Simulation summary

compound	symmetry	functional	result
Ca6Sn2O	Fm-3m	SevenNet-l3i5+D3(BJ) (machine-learned potential)	shear modulus (VRH average) 26.29 GPa; E_VRH 65.35 GPa; second-order elastic constant C11 69.15 GPa; second-order elastic constant C12 28.89 GPa; second-order elastic constant C44 31.44 GPa; VRH Poisson's ratio 0.243
HfIr3	Pm-3m	DFT (r2SCAN)	shear modulus (VRH average) 169.7 GPa; E_VRH 428.4 GPa; VRH Poisson's ratio 0.262; speed of sound (longitudinal, polycrystalline) 5.070 km/s; v_t (polycrystal) 2.880 km/s; θ_D from the mean sound velocity 383.8 K